Simulation summary

Crystal, Space group, System, experiment, Theory, Remark, Result
rhombohedral Sr₂Pd₃In intermetallic, "R3̄m, No. 166", same cell size and shape as Ca₂Pd₃In, -, HSE06, -, frequency of the lowest Γ-point optical mode (negative values denote imaginary frequencies) 73.67 cm-1
trigonal GeO₆Ru₂, "P3̄1m, No. 162", -, -, HSE06, doubtful, frequency of the lowest Γ-point optical mode (negative values denote imaginary frequencies) -1424 cm-1
Heusler GaNi₂Ti, -, -, -, r²SCAN, -, frequency of the lowest Γ-point optical mode (negative values denote imaginary frequencies) 119.1 cm-1
MoRuCu, I4mm, -, -, PET-MAD-S 1.6 (machine-learned potential), -, frequency of the lowest Γ-point optical mode (negative values denote imaginary frequencies) 172.1 cm-1
rhombohedral cadmium hafnium tin oxide (Cd₂HfSnO₆), "R3, No. 146", (0001) in-plane biaxial strain of -3%, -, PBEsol, -, frequency of the lowest Γ-point optical mode (negative values denote imaginary frequencies) 88.34 cm-1; mean high-frequency relative permittivity 4.875; long-wavelength index of refraction (isotropic average) 2.208; linear birefringence (e-ray index minus o-ray index) -0.010
SrBiBO4, C2/m, -, -, SevenNet-l3i5 (machine-learned potential), -, frequency of the lowest Γ-point optical mode (negative values denote imaginary frequencies) -67.64 cm-1
trigonal AsGaInN, "P3m1, No. 156", -, -, r²SCAN, -, frequency of the lowest Γ-point optical mode (negative values denote imaginary frequencies) 34.48 cm-1
In2GeS, I-42d, -, -, r²SCAN, -, frequency of the lowest Γ-point optical mode (negative values denote imaginary frequencies) 52.26 cm-1
monoclinic CoPtCu₁₀ intermetallic, "C2/m, No. 12", -, -, EAM (force field), -, frequency of the lowest Γ-point optical mode (negative values denote imaginary frequencies) 87.06 cm-1
tetragonal MgLaAg₂Al intermetallic, "I4̄m2, No. 119", -, -, HSE06, -, frequency of the lowest Γ-point optical mode (negative values denote imaginary frequencies) 80.03 cm-1
tetragonal indium gallium aluminum nitride (InGaAl₂N₄), "I4̄2m, No. 121", -, -, PET-OMat-S (machine-learned potential), -, frequency of the lowest Γ-point optical mode (negative values denote imaginary frequencies) 171.5 cm-1
trigonal barium zinc oxide (BaZnO₂), "P3₁21, No. 152", -3.6% axial strain in the [0001] direction, -, PBEsol, -, frequency of the lowest Γ-point optical mode (negative values denote imaginary frequencies) 74.33 cm-1; mean high-frequency relative permittivity 4.267; long-wavelength index of refraction (isotropic average) 2.066; linear birefringence (e-ray index minus o-ray index) 0.001
AlB2-type ZrB2, P6/mmm, -, -, HSE06, -, frequency of the lowest Γ-point optical mode (negative values denote imaginary frequencies) 469.7 cm-1
tetragonal gallium telluride (Ga₂Te₃), "I4₁md, No. 109", -, -, PBEsol, -, frequency of the lowest Γ-point optical mode (negative values denote imaginary frequencies) 26.77 cm-1
Ir4P4Te3S, R3, +3% biaxial strain in the (0001) plane, -, PBEsol, -, frequency of the lowest Γ-point optical mode (negative values denote imaginary frequencies) 92.53 cm-1
tetragonal Zr₂Al intermetallic, "I4/mcm, No. 140", -, -, EAM (force field), doubtful: it relaxed to a cell whose proportions differ from the given one's by over 8%, frequency of the lowest Γ-point optical mode (negative values denote imaginary frequencies) 74.34 cm-1
rhombohedral BrCsF₆, "R3̄m, No. 166", (112̄0) in-plane biaxial strain of +1.5%, -, r²SCAN, -, frequency of the lowest Γ-point optical mode (negative values denote imaginary frequencies) 33.47 cm-1
chalcopyrite-type CuN₂P, -, -, -, PBEsol, -, frequency of the lowest Γ-point optical mode (negative values denote imaginary frequencies) 120.8 cm-1; average κ_L at room temperature 14.00 W/(m K); c-axis κ_lat at room temperature 17.23 W/(m K); direction-averaged lattice contribution to the thermal conductivity at room temperature with every element isotopically pure 14.06 W/(m K)
hexagonal CdTe, -, -, "CdTe (sphalerite, F-43m): thermal conductivity = 5.85 W/(m K) (300 K); CdTe (zincblende, F-43m): thermal conductivity = 0.0628 W/(cm K) (approximate)", PBEsol, -, frequency of the lowest Γ-point optical mode (negative values denote imaginary frequencies) 27.02 cm-1; average κ_L at room temperature 4.891 W/(m K); κ_lat ⊥ c at room temperature 4.735 W/(m K); c-axis κ_lat at room temperature 5.202 W/(m K); direction-averaged lattice contribution to the thermal conductivity at room temperature with every element isotopically pure 4.965 W/(m K)
tetragonal In₃NaP₂Te₂, "P4̄m2, No. 115", -, -, PBEsol, -, frequency of the lowest Γ-point optical mode (negative values denote imaginary frequencies) 20.11 cm-1
tetragonal Co₂GeRuSi₂, "P4mm, No. 99", -, -, HSE06, -, frequency of the lowest Γ-point optical mode (negative values denote imaginary frequencies) 99.19 cm-1
tetragonal sodium silver gallium telluride (NaAgGa₂Te₄), "I4̄, No. 82", (001) in-plane biaxial strain of -2.25%, -, PBEsol, -, frequency of the lowest Γ-point optical mode (negative values denote imaginary frequencies) 17.84 cm-1
rhombohedral B₅P₃Sb₂, "R3m, No. 160", -, -, SevenNet-0+D3(BJ) (machine-learned potential), -, frequency of the lowest Γ-point optical mode (negative values denote imaginary frequencies) 63.57 cm-1
trigonal CMoN₅Ta₅, "P3m1, No. 156", -, -, PBEsol, -, frequency of the lowest Γ-point optical mode (negative values denote imaginary frequencies) 69.05 cm-1; ab-plane electron-phonon resistivity at room temperature 26.95 uOhm cm; 300 K lattice-scattering resistivity along c 3866 uOhm cm; electron-phonon interaction constant lambda 0.320; conduction-electron mean free path at room temperature 6.392 nm